- hydrogen interstitial in low-density a-InGaZnO4 with a density of 5.24 g cm⁻³: HSE06 + transition-state theory with r²SCAN prefactors (remark: a learned potential made the glass; the activation energy is too high, to judge by measurements) std. dev. over samples of the defect's diffusion activation energy, q = +1, 100–400 °C 0.19 eV
- amorphous HfO2 with 6.7 OH/nm², tricarbonyl(trimethylenemethane)ruthenium adsorbed on a full inhibitor layer of butylphosphonic acid (bound by BuPO3H2 + OH* → PC4H10O3* + H2O; 3.3 per nm²), less one molecule per cell,, 1.19 nm² cell, gas at 10 Pa: transition-state theory on optB88-vdW//r²SCAN+rVV10 (remark: not checked against measurements; one patch of a glass that a learned potential made; with estimated vibrations) log10(equilibrium coverage) of the molecularly adsorbed species at 250 °C, as a fraction of sites and with reactions neglected -3.8
- Σ51 (117)[1-10] symmetric tilt grain boundary in rock-salt HfN: PBEsol with spin–orbit coupling + Landauer transport (remark: the same calculation in r2SCAN missed its lab check on pure metals' clean boundaries) RA 2.60 fΩ m², mean probability of electron backscattering at the interface 73.3 %, Landauer conductance per unit area 0.2814 ×10¹⁵ S/m²
- amorphous GaZnO_x (Ga/Zn = 5/1), O atom (bonded to 3 Ga; 2.16 Å from the defect) at interstitial H (charge -1; as a hydroxyl; nearest metals Ga at 2.3 Å, Zn at 2.4 Å, Ga at 2.5 Å, Ga at 2.6 Å and Ga at 2.7 Å): r2SCAN (remark: not checked against measurements; a learned potential made the glass; metals trap two of the electrons, and in HSE06 such forms are almost never as stable as charge +1; includes a lasting rearrangement of the glass; without the cell's charged background, about 0.2 eV higher per unit of positive charge; with the core hole its sign may differ) initial-state O 1s core-level shift (CLS) from the mean O binding energy in the defect-free film 0.64 eV, defect-induced initial-state shift in the O 1s binding energy of the same atom -0.18 eV